Experiment gives SrTiO3 (Pm-3m) an electron mass of 1.3 m_e (density-of-states, degenerate n-type, Schottky barrier tunnelling). DFT-LDA predicts that tausonite (strontium titanate) has a CBM effective mass of 0.55 m_e.
DFT (PBE) predicts that Co5Al2Cu (P3m1) has a theoretical band gap of 0.00 eV.
PET-OMat-S (machine-learned potential) gives TaNb2P3 (Cm) (Cm ordering, 42% unlike pairs) a V/N of 16.1 Å3/atom.
r2SCAN meta-GGA gives KNaAl2Te4 (I422) (uniaxial [001] strain of -1.5%) a V/N of 30.9 Å3/atom.